Computed values

We ran ωB97X-D3(BJ) on the transition state of the gas-phase protolysis TiCp(OH)Cl2 + H2O → TiCp(OH)2Cl + HCl (singlet-state reaction) and found that its bond-breaking Ti···Cl distance is 3.24 Å, its Mayer bond index of the breaking Ti···Cl bond is 0.26, its bond-breaking H···O distance is 1.07 Å, its Mayer bond index of the breaking H···O bond is 0.66, its d(Ti–O) of the forming bond is 2.04 Å and its Ti–O Mayer bond order (forming bond) is 0.63.